Formula  Case  Theory  Remark  Result
CH<sub>3</sub>C(CH<sub>2</sub>)NH adsorbed on the Hf/N termination of HfN(100)  -  RPBE//rev-vdW-DF2  the same calculation in rev-vdW-DF2 missed its lab check  formation energy relative to CH<sub>4</sub>(g), NH<sub>3</sub>(g) and H<sub>2</sub>(g) 2.48 eV
Hf-site In near the a-HfO<sub>2</sub>/a-InGaZn<sub>4</sub>O<sub>7</sub> interface  1.1 Å inside a-HfO<sub>2</sub> from interface #2, 6 oxygen neighbours, Fermi level at the amorphous InGaZn<sub>4</sub>O<sub>7</sub> VBM, relative to bulk tetragonal In and hcp Hf  r2SCAN meta-GGA  one site in one model; not checked against measurements  E^f (q = +1) 6.83 eV; E^f (q = 0) 7.38 eV
cyclo[C(CH<sub>3</sub>)(SiI)CHCHCHCH] adsorbed on the mixed Sc/Si termination of ScSi(010), axes labelled c < a < b  -  rev-vdW-DF2  this method missed its lab check; some starts fell apart, so it may be short-lived  formation energy relative to CH<sub>4</sub>(g), SiH<sub>4</sub>(g), HI(g) and H<sub>2</sub>(g) 5.05 eV
SiHCl<sub>2</sub> adsorbed on Si-terminated tetragonal WSi<sub>2</sub>(112) precovered with 4.8 CH<sub>3</sub> per nm²  supercell area of 1.24 nm²  optB88-vdW//rev-vdW-DF2  the same calculation in rev-vdW-DF2 missed its lab check on clean surfaces; the surface itself rearranges; the layer rearranges into a higher form than its reference, and a lower one may exist  formation energy relative to HCl(g), SiH<sub>4</sub>(g) and H<sub>2</sub>(g) -1.95 eV
SiH<sub>3</sub>SiH<sub>2</sub>SiH<sub>2</sub>* on Si-terminated C54-TiSi<sub>2</sub>(111) with 1.7 preadsorbed C<sub>6</sub>H<sub>6</sub>* per nm²  supercell area of 1.82 nm²  r²SCAN+rVV10//rev-vdW-DF2  the same calculation in rev-vdW-DF2 missed its lab check on clean surfaces; an adsorbed state may be short-lived  formation energy w.r.t. SiH<sub>4</sub>(g) + H<sub>2</sub>(g) -0.93 eV
interstitially incorporated O close to where the Al<sub>2</sub>O<sub>3</sub> film meets the 4H-SiC(0001) substrate  5.0 Å into the 4H-SiC from interface 2, the C face, (000-1), of 4H-SiC against Al2O3, bonded to 1 C + 2 Si at charge +2, bonded to 3 Si at charge -2, Fermi level at the VBM of 4H-SiC, against O2 molecules  HISS  one site in one model; not checked against measurements  E^f (q = +2) 0.15 eV; E^f (q = +1) 0.01 eV; E^f (q = 0) 0.53 eV; E^f (q = -2) 6.85 eV
H interstitial near the interfaces of a ZrO<sub>2</sub>/SiO<sub>2</sub>/Si(001) gate stack  0.7 Å into the amorphous SiO2 from interface 2, the first interface of SiO2 with ZrO2, bonded to 1 O at charge +1, bonded to 2 Zr at charge -1, Fermi level at the VBM of Si, against H2 molecules  r2SCAN meta-GGA  one site in one model; the H stays a proton, with its electrons on the stack's own atoms; not checked against measurements  E^f (q = 0) 0.99 eV
HCO adsorbed on the Ir(111) surface with 1.9 preadsorbed EtCp ligands per nm²  supercell area of 1.61 nm²  r²SCAN+rVV10//rev-vdW-DF2  the same calculation in rev-vdW-DF2 missed its lab check on clean surfaces  formation energy relative to CH<sub>4</sub>(g), H<sub>2</sub>O(g) and H<sub>2</sub>(g) 1.32 eV
CC(CF3)O adsorbed on Rh(100)  -  RPBE//rev-vdW-DF2  the same calculation in rev-vdW-DF2 missed its lab check  formation energy relative to CH<sub>4</sub>(g), H<sub>2</sub>O(g), HF(g) and H<sub>2</sub>(g) 6.64 eV
V_O near the a-HfO<sub>2</sub>/a-In<sub>2</sub>O<sub>3</sub> interface  d = 5.4 Å from interface 1 into a-HfO<sub>2</sub>, local coordination 2 × Hf, E<sub>F</sub> = E<sub>V</sub> (a-In<sub>2</sub>O<sub>3</sub>), μ ref. O<sub>2</sub> molecule  HISS  one site in one model; not checked against measurements  E^f (q = +1) 2.80 eV; E^f (q = 0) 6.28 eV
SiH3SiH2 adsorbed on Ru/Si-terminated CsCl-type RuSi(110) precovered with 6.2 CO per nm²  supercell area of 0.97 nm²  rev-vdW-DF2  this method missed its lab check on clean surfaces  formation energy w.r.t. SiH<sub>4</sub>(g) + H<sub>2</sub>(g) -1.14 eV
Al-site Si near the a-Al<sub>2</sub>O<sub>3</sub>/a-InGa<sub>3</sub>Zn<sub>2</sub>O<sub>8</sub> interface  5.0 Å into the amorphous Al2O3 from interface 2, at a site bonded to 5 O, Fermi level at the VBM of amorphous InGa3Zn2O8, against Si and fcc Al  r2SCAN meta-GGA  one site in one model; not checked against measurements  E^f (q = +1) -0.25 eV
SiC(CH<sub>3</sub>)(NCH<sub>3</sub>)<sub>2</sub> on Ni(111)  -  optB88-vdW//rev-vdW-DF2  the same calculation in rev-vdW-DF2 missed its lab check; some starts fell apart, so it may be short-lived  formation energy relative to CH<sub>4</sub>(g), NH<sub>3</sub>(g), SiH<sub>4</sub>(g) and H<sub>2</sub>(g) 3.92 eV
CH<sub>2</sub>C(CH<sub>2</sub>)NCHCHN on the Al-terminated (100) surface of NiAl  -  optB88-vdW//rev-vdW-DF2  the same calculation in rev-vdW-DF2 missed its lab check  formation energy relative to CH<sub>4</sub>(g), NH<sub>3</sub>(g) and H<sub>2</sub>(g) 2.93 eV
MoF adsorbed on F-precovered (5.9 nm⁻²) Si-terminated Mo<sub>3</sub>Si(110)  supercell area of 1.35 nm²  r²SCAN+rVV10//rev-vdW-DF2  the same calculation in rev-vdW-DF2 missed its lab check on clean surfaces; the layer rearranges into a higher form than its reference, and a lower one may exist  formation energy (reference species: Mo(s), HF(g), H<sub>2</sub>(g)) 0.17 eV; change in adsorption energy relative to the clean surface (positive = weaker binding) 0.65 eV
NH2NH adsorbed on Mo(321) precovered with 1.8 acac per nm²  1.67 nm² cell, acac: acetylacetonate  optB88-vdW//rev-vdW-DF2  the same calculation in rev-vdW-DF2 missed its lab check on clean surfaces; the layer has a lower arrangement that the search missed  formation energy w.r.t. NH<sub>3</sub>(g) + H<sub>2</sub>(g) -0.23 eV
a Ga vacancy near the interface of SiO2 on the polar faces of Al0.25Ga0.75N  5.8 Å into the Al0.25Ga0.75N from interface 1, the metal face, (0001), of Al0.25Ga0.75N against SiO2, at a site bonded to 4 N, Fermi level at the VBM of Al0.25Ga0.75N, against α-Ga  HISS  one site in one model; the defect moves or rebonds away from this site; a hybrid's energy for a metal is a doubtful reference; not checked against measurements  E^f (q = +2) 5.99 eV
V_C near the nitrided SiO<sub>2</sub>/4H-SiC interface on the polar faces  0.8 Å into the 4H-SiC from interface 2, the C face, (000-1), of 4H-SiC against nitrided SiO2, at a site bonded to 1 O + 3 Si, Fermi level at the VBM of 4H-SiC, against graphite  HISS  one site in one model; the defect moves or rebonds away from this site; not checked against measurements  E^f (q = +2) -1.60 eV
SiCl adsorbed on Ni-terminated δ-Ni2Si(100) (axes b < a < c) precovered with 9.6 SiCl per nm²  supercell area of 1.05 nm²  r²SCAN+rVV10//rev-vdW-DF2  the same calculation in rev-vdW-DF2 missed its lab check on clean surfaces; the surface itself rearranges; the layer rearranges into a higher form than its reference, and a lower one may exist; an adsorbed state may be short-lived  formation energy relative to SiH<sub>4</sub>(g), HCl(g) and H<sub>2</sub>(g) 1.17 eV; change in adsorption energy relative to the clean surface (positive = weaker binding) 2.88 eV
adsorbed H atom on the Si-terminated TaSi<sub>2</sub>(10-12) surface precovered with 7.9 Br atoms/nm²  supercell area of 1.53 nm²  rev-vdW-DF2  this method missed its lab check on clean surfaces; the surface itself rearranges; the layer has a lower arrangement that the search missed; may include a further rebuilding of the surface  reaction energy of formation from gaseous H<sub>2</sub> -0.23 eV; change in adsorption energy relative to the clean surface (positive = weaker binding) 0.13 eV
SiH<sub>2</sub>Cl adsorbate on CoSi<sub>2</sub>(111) (Si termination) precovered with diisopropylacetamidinate at 1.3 nm⁻²  1.49 nm² cell, iPr-amd: N,N'-diisopropylacetamidinate  optB88-vdW//rev-vdW-DF2  the same calculation in rev-vdW-DF2 missed its lab check on clean surfaces  formation energy relative to SiH<sub>4</sub>(g), HCl(g) and H<sub>2</sub>(g) -1.71 eV
Si vacancy defect near the (001) Si/Si<sub>4</sub>O<sub>5</sub>N<sub>2</sub> interface  interface 1, 3.4 Å deep in Si, site with Si coordination number 4, μ<sub>e</sub> at the VBM of Si, Si as the atomic reservoir  r2SCAN meta-GGA  one site in one model; a nearby site is lower; a lower state of another sort isn't counted; not checked against measurements  E^f (q = +2) 4.48 eV; E^f (q = +1) 4.23 eV; E^f (q = -1) 4.66 eV
CH<sub>3</sub>CH(CH<sub>3</sub>)N on the Al-terminated (10-11) surface of Ni<sub>2</sub>Al<sub>3</sub>  -  r²SCAN+rVV10//rev-vdW-DF2  the same calculation in rev-vdW-DF2 missed its lab check  formation energy relative to CH<sub>4</sub>(g), NH<sub>3</sub>(g) and H<sub>2</sub>(g) 0.84 eV
a P vacancy near the interface of pseudomorphic In0.5Ga0.5As on InP(001)  2.3 Å into the InP from interface 1, at a site bonded to 4 In, Fermi level at the VBM of In0.5Ga0.5As, against black P  HISS  one site in one model; not checked against measurements  E^f (q = +3) 2.62 eV; E^f (q = +2) 2.76 eV; E^f (q = +1) 2.51 eV; E^f (q = 0) 3.40 eV; E^f (q = -1) 4.16 eV